r²SCAN predicts that CaTh(BO3)2 (space group R-3) has an electron density-of-states effective mass of 2.7 m0, a NC (300 K) of 1.1e+20 cm⁻³, an energy separation between the two lowest conduction bands of 0.28 eV, a hole effective mass mp* of 5.0 m0, a valence-band density-of-states effective mass of 9.0 m0 and a valence band effective density of states Nv at 300 K of 6.7e+20 cm⁻³.

r²SCAN predicts that hexagonal Co2 H9 Rb3 (space group P6_3/mmc) has an electron density-of-states effective mass of 4.1 m0, a NC (300 K) of 2e+20 cm⁻³, an energy separation between the two lowest conduction bands of 0.16 eV, a valence-band density-of-states effective mass of 30 m0, a valence band effective density of states Nv at 300 K of 4.1e+21 cm⁻³ and a VB1–VB2 splitting of 0.00 eV.

r2SCAN+U predicts that monoclinic Na3 Ni1 O8 Pd3 (space group C2/m) has an electron density-of-states effective mass of 2.0 m0, a NC (300 K) of 7.2e+19 cm⁻³, a separation between the lowest conduction band and the next one of the same spin of 0.03 eV, a hole effective mass mp* of 3.1 m0, a valence-band density-of-states effective mass of 4.7 m0 and a valence band effective density of states Nv at 300 K of 2.5e+20 cm⁻³.

r²SCAN predicts that rhombohedral N2 Nd1 Pr1 (space group R-3m) has an electron density-of-states effective mass of 0.36 m0, a NC (300 K) of 5.3e+18 cm⁻³, an energy separation between the two lowest conduction bands of 4.89 eV, a hole effective mass mp* of 0.42 m0, a valence-band density-of-states effective mass of 1.3 m0 and a valence band effective density of states Nv at 300 K of 3.6e+19 cm⁻³.

r²SCAN gives triclinic Cu6 F11 O1 (space group P1) an electron density-of-states effective mass of 8.8 m0, a NC (300 K) of 6.5e+20 cm⁻³, a separation between the lowest conduction band and the next one of the same spin of 0.16 eV, a hole effective mass mp* of 18 m0, a valence-band density-of-states effective mass of 13 m0 and a valence band effective density of states Nv at 300 K of 1.2e+21 cm⁻³.

r2SCAN+U+rVV10 gives trigonal Cr2 Mn1 O8 (space group P-3) an electron density-of-states effective mass of 9.3 m0, a NC (300 K) of 7.2e+20 cm⁻³, a separation between the lowest conduction band and the next one of the same spin of 0.00 eV, an energy of the opposite-spin conduction band minimum above the CBM of 0.33 eV, a hole effective mass mp* of 4.6 m0 and a valence-band density-of-states effective mass of 7.7 m0.

r²SCAN predicts that orthorhombic Li8 P2 S1 (space group Immm) has an electron density-of-states effective mass of 0.50 m0, a NC (300 K) of 8.8e+18 cm⁻³, an energy separation between the two lowest conduction bands of 1.93 eV, a hole effective mass mp* of 0.70 m0, a valence-band density-of-states effective mass of 1.5 m0 and a valence band effective density of states Nv at 300 K of 4.7e+19 cm⁻³.

r2SCAN+rVV10 predicts that monoclinic Br6 Ca1 Ge1 Li2 (space group C2/c) has an electron density-of-states effective mass of 5.2 m0, a NC (300 K) of 2.9e+20 cm⁻³, an energy separation between the two lowest conduction bands of 0.08 eV, a hole effective mass mp* of 2.9 m0, a valence-band density-of-states effective mass of 4.9 m0 and a valence band effective density of states Nv at 300 K of 2.7e+20 cm⁻³.

r²SCAN gives orthorhombic Cs1 Cu1 F6 Tl1 (space group Imma) an electron density-of-states effective mass of 1.6 m0, a NC (300 K) of 4.9e+19 cm⁻³, a separation between the lowest conduction band and the next one of the same spin of 0.18 eV, a hole effective mass mp* of 3.2 m0, a valence-band density-of-states effective mass of 4.8 m0 and a valence band effective density of states Nv at 300 K of 2.7e+20 cm⁻³.

r²SCAN predicts that AgTaP2O6(P2O7) (space group P212121) has an electron density-of-states effective mass of 9.1 m0, a NC (300 K) of 6.9e+20 cm⁻³, an energy separation between the two lowest conduction bands of 0.00 eV, a hole effective mass mp* of 33 m0, a valence-band density-of-states effective mass of 13 m0 and a valence band effective density of states Nv at 300 K of 1.2e+21 cm⁻³.

r2SCAN+rVV10 predicts that Ca12Bi4PN3 (space group Im-3m) has an electron density-of-states effective mass of 0.54 m0, a NC (300 K) of 9.9e+18 cm⁻³, an energy separation between the two lowest conduction bands of 0.00 eV, a hole effective mass mp* of 0.26 m0, a valence-band density-of-states effective mass of 0.49 m0 and a valence band effective density of states Nv at 300 K of 8.5e+18 cm⁻³.

r2SCAN+rVV10 predicts that hexagonal Cs1 K1 Po2 (space group P-6m2) has an electron density-of-states effective mass of 0.51 m0, a NC (300 K) of 9.1e+18 cm⁻³, an energy separation between the two lowest conduction bands of 2.53 eV, a hole effective mass mp* of 1.5 m0, a valence-band density-of-states effective mass of 2.9 m0 and a valence band effective density of states Nv at 300 K of 1.2e+20 cm⁻³.

r²SCAN gives Y4Ga2O9 (space group P21/c) an electron density-of-states effective mass of 0.49 m0, a NC (300 K) of 8.6e+18 cm⁻³, an energy separation between the two lowest conduction bands of 0.87 eV, a hole effective mass mp* of 1.8 m0, a valence-band density-of-states effective mass of 2.6 m0 and a valence band effective density of states Nv at 300 K of 1e+20 cm⁻³.

r2SCAN+rVV10 gives monoclinic P2 S7 Sm1 Tl2 (space group C2/c) an electron density-of-states effective mass of 1.9 m0, a NC (300 K) of 6.4e+19 cm⁻³, an energy separation between the two lowest conduction bands of 0.00 eV, a hole effective mass mp* of 1.4 m0, a valence-band density-of-states effective mass of 2.5 m0 and a valence band effective density of states Nv at 300 K of 9.8e+19 cm⁻³.

r²SCAN gives tetragonal La2 O5 Os1 (space group I4/m) an electron density-of-states effective mass of 4.6 m0, a NC (300 K) of 2.5e+20 cm⁻³, a separation between the lowest conduction band and the next one of the same spin of 0.31 eV, a hole effective mass mp* of 8.1 m0, a valence-band density-of-states effective mass of 10 m0 and a valence band effective density of states Nv at 300 K of 8.1e+20 cm⁻³.

r2SCAN+rVV10 predicts that FrK2Sb (space group Fm-3m) has an electron density-of-states effective mass of 0.14 m0, a NC (300 K) of 1.4e+18 cm⁻³, an energy separation between the two lowest conduction bands of 1.07 eV, a hole effective mass mp* of 1.1 m0, a valence-band density-of-states effective mass of 6.9 m0 and a valence band effective density of states Nv at 300 K of 4.6e+20 cm⁻³.

r2SCAN+U gives inverse weberite ZnFeF5·2H2O an electron density-of-states effective mass of 43 m0, a NC (300 K) of 7e+21 cm⁻³, a separation between the lowest conduction band and the next one of the same spin of 0.00 eV, a hole effective mass mp* of 3.2 m0, a valence-band density-of-states effective mass of 3.8 m0 and a valence band effective density of states Nv at 300 K of 1.9e+20 cm⁻³.

r2SCAN+U gives trigonal F6 Mn1 Zn1 (space group P-31c) an electron density-of-states effective mass of 3.2 m0, a NC (300 K) of 1.4e+20 cm⁻³, a separation between the lowest conduction band and the next one of the same spin of 0.07 eV, an energy of the opposite-spin conduction band minimum above the CBM of 0.98 eV, a hole effective mass mp* of 11 m0 and a valence-band density-of-states effective mass of 13 m0.

r²SCAN predicts that cubic Lu1 O6 Ra2 Ru1 (space group Fm-3m) has an electron density-of-states effective mass of 1.2 m0, a NC (300 K) of 3.3e+19 cm⁻³, a separation between the lowest conduction band and the next one of the same spin of 0.49 eV, a hole effective mass mp* of 3.8 m0, a valence-band density-of-states effective mass of 4.7 m0 and a valence band effective density of states Nv at 300 K of 2.5e+20 cm⁻³.

r2SCAN+rVV10 gives Sr2PaScAs4 (space group P2/m) an electron density-of-states effective mass of 0.58 m0, a NC (300 K) of 1.1e+19 cm⁻³, an energy separation between the two lowest conduction bands of 0.00 eV, a hole effective mass mp* of 0.56 m0, a valence-band density-of-states effective mass of 1.3 m0 and a valence band effective density of states Nv at 300 K of 3.7e+19 cm⁻³.

r²SCAN predicts that rhombohedral N8 Na4 Pa1 U3 (space group R-3m) has an electron density-of-states effective mass of 4.8 m0, a NC (300 K) of 2.6e+20 cm⁻³, a separation between the lowest conduction band and the next one of the same spin of 0.00 eV, an energy of the opposite-spin conduction band minimum above the CBM of 0.17 eV, a hole effective mass mp* of 9.2 m0 and a valence-band density-of-states effective mass of 6.4 m0.

r2SCAN+U predicts that monoclinic vanadium(III) oxyfluoride (VOF) (space group P2_1/c) has an electron density-of-states effective mass of 16 m0, a NC (300 K) of 1.6e+21 cm⁻³, a separation between the lowest conduction band and the next one of the same spin of 0.06 eV, a hole effective mass mp* of 13 m0, a valence-band density-of-states effective mass of 20 m0 and a valence band effective density of states Nv at 300 K of 2.2e+21 cm⁻³.

r²SCAN predicts that KEuFeH6 (space group F-43m) has an electron density-of-states effective mass of 22 m0, a NC (300 K) of 2.6e+21 cm⁻³, a separation between the lowest conduction band and the next one of the same spin of 0.79 eV, an energy of the opposite-spin conduction band minimum above the CBM of 0.59 eV, a valence-band density-of-states effective mass of 39 m0 and a valence band effective density of states Nv at 300 K of 6.1e+21 cm⁻³.

r2SCAN+rVV10 predicts that monoclinic Cs2 Li1 Np2 S6 (space group C2/m) has an electron density-of-states effective mass of 2.1 m0, a NC (300 K) of 7.5e+19 cm⁻³, a separation between the lowest conduction band and the next one of the same spin of 0.03 eV, an energy of the opposite-spin conduction band minimum above the CBM of 1.15 eV, a hole effective mass mp* of 2.7 m0 and a valence-band density-of-states effective mass of 2.5 m0.